tetragonal GaSeI [#88] by r2SCAN → compression modulus 7 GPa
orthorhombic MgRhP [#62] by r2SCAN → compression modulus 145 GPa
triclinic Ti3WO6(PO4)2 [#1] by r2SCAN → compression modulus 129 GPa
orthorhombic LuCuO3 [#62] by r2SCAN+U+rVV10 → compression modulus 161 GPa
tetragonal La3Nb2N6 [#139], treated as non-magnetic by r2SCAN → compression modulus 165 GPa
orthorhombic In32GeBi30Te [#25] by r2SCAN+rVV10 → compression modulus 35 GPa
hexagonal Ti8AlB18 [#191] by r2SCAN → compression modulus 255 GPa
KHgF3 [R3c] by r2SCAN → compression modulus 48 GPa
tetragonal Th2HfC2Se2 [#142] by r2SCAN → compression modulus 93 GPa
trigonal aluminium orthovanadate [#152] by r2SCAN → compression modulus 13 GPa
monoclinic MgZn3O4 [#8] by r2SCAN → compression modulus 143 GPa
hexagonal Zr5CuSn3 [#193] by r2SCAN → compression modulus 118 GPa